Vanadium at the W position in Al₂WO₆ (P4₂/mnm) (1 in every 4 substituted) was studied in DD-RSH-CAM (remark: doubtful: the moment doesn't fit the electron count, so bands are partly filled on this k-mesh), where its calculated max. energy gap near EF equals 2.361 eV, its calculated highest occupied to lowest unoccupied eigenvalue gap equals 0.000 eV, its total magnetic moment per cell equals 0.500 μ_B and its largest on-site spin moment equals 0.258 μ_B.
Within DFT-r2SCAN, PtAl₄Ga (P4/mmm) is found to have a V/N of 17.6 Å³ per atom.
The (110) surface of Ba3LaAg4 (P4/mmm) (8.3 Å film) was studied in DFT-PBEsol, where its density of states within about 0.2 eV of the Fermi energy equals 0.997 states/eV per atom.
Hg at the In position (Hg_In) (site 3 of 5) in In₅N₃P₂ (Cm) (1 in every 15 substituted) was studied in DFT-r2SCAN, where its substitution energy E_sub equals 1.18 eV.
A neutral H interstitial (Hᵢ) in Cr₃B₂ (P4/mbm) (30-site supercell) was studied in DFT-r2SCAN, where its maximum atomic displacement in the host lattice equals 0.206 Å.
Within DFT-PBEsol, Ti substituting for Hf in HfZrO4 (I41md) (1 in 4) is found to have a substitution energy E_sub of 1.41 eV.
Within HISS+SOC, TiGa2F8 (C2/m) is found to have a calculated min. direct gap of 3.926 eV and a directionally averaged hole effective mass (harmonic mean) of 1.310 m0.
Within DFT-HSE06, a (11-20) film of Y4PdCu2Zn (about 7 Å thick ({110} on the underlying cubic axes), with Li for the outermost Cu) is found to have a calculated Eg of 0.00 eV.
Within HSE12s, the (0001) surface of CoPd (R-3m) (8.4 Å film) is found to have a calculated Eg of 0.00 eV. Experiment gives bulk Pd0.5Co0.5 (alloy) a band gap of 0 eV (metallic, no gap).
Within optPBE-vdW, Co4Pd3Pt2Ni4 (Cm) (remark: doubtful: it includes the strain energy of another functional's geometry) is found to have a ΔH_mix relative to Co₄Pt₅Ni₄ (I4/m) and Co₄Pd₅Ni₄ (I4/m) of 6.609 meV/atom.
Within DFT-HSE06, stannite Cu₂HgSiTe₄ (I-42m) is found to have a calculated max. energy gap near EF of 0.874 eV and a calculated highest occupied to lowest unoccupied eigenvalue gap of 0.874 eV.
Ag substituting for V in A15 V3Au (Pm-3n) (1 in 24) was studied in DFT-r2SCAN, where its substitution energy E_sub equals 1.04 eV.
Within r2SCAN+SOC, a neutral Zn-on-Al antisite defect (Zn_Al) (4-fold site) in La₂Pd₄ZnAl₃ (C222) (30-site supercell) is found to have a density of states within about 0.4 eV of the Fermi energy of 0.652 states/eV per atom.
Within DFT-PBEsol, VGe₂ (vanadium digermanide) (I4/mmm) is found to have a density of states within about 0.2 eV of the Fermi energy of 0.426 states/eV per atom and an average electron speed at the Fermi level of 4.849 10⁵ m/s.
AlIn₃N₄ (Amm2) was studied in r2SCAN+D3(BJ), where its ΔH_mix relative to AlN (P42/mnm) and InN (P42/mnm) equals 63.27 meV/atom.
The (110) surface of MgSc2Zn (P4mm) (11.1 Å film) was studied in HSEsol, where its electron work function equals 3.36 eV.
A neutral Zr-on-Y antisite defect (Zr_Y) in YZrB₄ (P6/mmm) (24-site supercell) was studied in r2SCAN+SOC, where its density of states within about 0.4 eV of the Fermi energy equals 0.178 states/eV per atom.
the β′-AgCd(110) surface (14.1 Å thick film) was studied in DFT-PBEsol (remark: doubtful: the cells may differ in a second way, such as a distortion that only some of them made, so their differences needn't come from the stated change), where its electron work function equals 4.43 eV.
I at the Se position (I_Se) (site 1 of 2) in Pb₄SSe₃ (Cmmm) (1 in every 12 substituted) was studied in r2SCAN+rVV10+SOC (remark: doubtful: it includes the strain energy of another functional's geometry), where its substitution energy E_sub equals 0.31 eV.
The (100) surface of V2O3 (C2/m) (14.9 Å film) was studied in HSEsol, where its density of states within about 0.2 eV of the Fermi energy equals 0.217 states/eV per atom.
the TaIrSi(110) surface (Pnma) (4.9 Å thick film) was studied in DFT-r2SCAN, where its density of states within about 0.2 eV of the Fermi energy equals 0.494 states/eV per atom.
Within DFT-PBEsol, the Pt₃PdNi₄(110) surface (P4mm) (7.6 Å thick film) is found to have a net magnetic moment μ of 0.50 μB per atom.
the Ba₂TaS₂Se₂(100) surface (I4/mmm) (11.9 Å thick film) was studied in rev-vdW-DF2 (remark: doubtful: it includes the strain energy of another functional's geometry), where its γ_surf equals 0.69 J/m^2.
Within DFT-r2SCAN, a neutral N-site vacancy (V_N) (site 1 of 3) in Al₄N₃P (P3m1) (32-site supercell) is found to have an average outward displacement of the defect's nearest neighbors of -0.048 Å and a maximum atomic displacement in the host lattice of 0.216 Å.
KMnSbCl₆ (P312) was studied in HLE16, where its largest on-site spin moment equals 4.663 μ_B.
A slab model of the (001) surface of SrCuSn₂ (~9 Å thick) was studied in optPBE-vdW, where its density of states within about 0.2 eV of the Fermi energy equals 0.490 states/eV per atom.
A neutral Ta-site vacancy (V_Ta) (site 1 of 2) in Ti₃Ta₂Nb₂N₇ (Cm) (42-site supercell) was studied in DFT-HSE06, where its density of states within about 0.4 eV of the Fermi energy equals 0.287 states/eV per atom.
Within DFT-PBEsol, the LuPb₂(110) surface (I4/mmm) (10.9 Å thick film) is found to have a density of states within about 0.2 eV of the Fermi energy of 0.905 states/eV per atom.
Within DFT-HSE06, Fe₂Ir₂Rh₂Pt₃ (Cm) (remark: not the ground state) is found to have a net magnetic moment μ of 1.06 μB per atom.
the Ti₂Mo₅(0001) surface (R-3m) (12.7 Å thick film) was studied in DFT-r2SCAN, where its γ_surf equals 3.36 J/m^2.
Ba₂CaAg₂S₄ (C2/m) was studied in r2SCAN+SOC (remark: doubtful: it includes the strain energy of another functional's geometry), where its E_form equals -1.66 eV atom⁻¹.
The (11-20) surface of CsNaCd2Sb2 (P-3m1) (4.8 Å film) was studied in DFT-PBEsol, where its γ_surf equals 0.33 J/m^2.